Calculated properties

Task: estimate the HSE06-D3(BJ)//r²SCAN+rVV10 result for the reaction Al(SCH3)2* + F* → Al vacancy + AlF(SCH3)2(g) at a top Al atom (originally bonded to 6 F) on 6-fold site of α-AlF3(01-12) (surface area of 1.92 nm² per cell) (remark: not checked against measurements).
Answer: etch product desorption energy 5.43 eV

Q: What does RPBE//r²SCAN+rVV10 give for the reaction Al(CH3)* + 2 F* → Al vacancy + AlF2(CH3)(g) at a top Al atom (originally bonded to 3 F and 3 O) on fluorinated α-Al2O3(0001), θ(F) = 10.2 nm⁻² (reconstructed surface, 1.37 nm² cell) (remark: not checked against measurements; a state may be metastable; the surface has many rebuilt forms, and lower ones may exist)?
A: The etch product desorption energy is 2.70 eV.

Task: estimate the ωB97M-V//r²SCAN+rVV10 result for the reaction Zr(C2H5)4* → Zr vacancy + Zr(C2H5)4(g) at a top Zr atom (originally bonded to 6 F; already out on the surface, 6.4 Å from its lattice site) on fluorinated monoclinic ZrO2(-111), with 18.0 F per nm² (in a rebuilt form of the surface, 1.33 nm² cell) (remark: not checked against measurements; includes a rearrangement of the surface; the surface has many rebuilt forms, and lower ones may exist; the surface is metastable, as it has a lower form).
Answer: etch product desorption energy 2.09 eV

Task: estimate the RPBE//r²SCAN+rVV10 result for the reaction In(SCH3)* + 2 F* → In vacancy + InF2(SCH3)(g) at a top In atom (originally bonded to 6 F) on InF3(01-12) surface (surface area of 1.17 nm² per cell) (remark: not checked against measurements).
Answer: etch product desorption energy 2.94 eV

Q: What does HSE06-D3(BJ)//r²SCAN+rVV10 give for the reaction Ga(HCOO)* + 2 F* → Ga vacancy + GaF2(HCOO)(g) at a top Ga atom (originally bonded to 6 F) on GaF3 (01-12) facet at its site of sixfold coordination (surface area of 2.01 nm² per cell) (remark: not checked against measurements; a state may be metastable)?
A: The etch product desorption energy is 4.73 eV.

Task: estimate the r²SCAN+rVV10 result for the reaction YH3* → Y vacancy + YH3(g) at a top Y atom (originally bonded to 3 O and 3 F) on F-covered bixbyite Y2O3(111) with 3.1 F atoms per nm² (surface area of 1.94 nm² per cell) (remark: not checked against measurements).
Answer: etch product desorption energy 8.77 eV

Task: estimate the RPBE//r²SCAN+rVV10 result for the reaction Zr(tfac)4* → Zr vacancy + Zr(tfac)4(g) (tfac = trifluoroacetylacetonate) at a top Zr atom (originally bonded to 6 F) on β-ZrF4(100) slab (surface area of 1.54 nm² per cell) (remark: not checked against measurements; a state may be metastable; crowded by its periodic images).
Answer: etch product desorption energy -2.99 eV

Task: estimate the ωB97M-V//r²SCAN+rVV10 result for the reaction Sn(NMe2)3* + F* → Sn vacancy + SnF(NMe2)3(g) at a top Sn atom (originally bonded to 6 F) on SnF4(001) surface (surface area of 1.65 nm² per cell) (remark: not checked against measurements; a state may be metastable).
Answer: etch product desorption energy 4.33 eV

Task: estimate the RPBE//r²SCAN+rVV10 result for the reaction ZrI4* → Zr vacancy + ZrI4(g) at a top Zr atom (originally bonded to 6 F) on β-ZrF4(-111) slab (surface area of 1.80 nm² per cell) (remark: not checked against measurements).
Answer: etch product desorption energy -1.44 eV

Q: What does HSE06-D3(BJ)//r²SCAN+rVV10 give for the reaction Ga(OiPr)3* + 3 H* (on O) → Ga vacancy holding 3 H + Ga(OiPr)3(g) at a top Ga atom (originally bonded to 3 O) on clean (010)-oriented β-Ga2O3 slab (surface area of 1.37 nm² per cell) (remark: not checked against measurements; the surface is metastable, as it has a lower form)?
A: The etch product desorption energy is 4.98 eV.

Task: estimate the ωB97M-V//r²SCAN+rVV10 result for the reaction Sc(OCH3)* + 2 F* → Sc vacancy + ScF2(OCH3)(g) at a top Sc atom (originally bonded to 6 F) on ScF3 (100) facet at its site of sixfold coordination (surface area of 1.62 nm² per cell) (remark: not checked against measurements; includes a rearrangement of the surface; the vacancy's form may be peculiar to r2SCAN+rVV10).
Answer: etch product desorption energy 4.81 eV

Q: What does rev-vdW-DF2//r²SCAN+rVV10 give for the reaction Sn(acnac)3* + F* → Sn vacancy + SnF(acnac)3(g) (acnac = 4-iminopent-2-en-2-olate) at a top Sn atom (originally bonded to 5 O and 1 F) on fluorinated rutile SnO2(110) (9.3 F/nm²) (surface area of 1.29 nm² per cell) (remark: not checked against measurements; a state may be metastable; crowded by its periodic images; sensitive to the slab's thickness)?
A: The etch product desorption energy is 3.34 eV.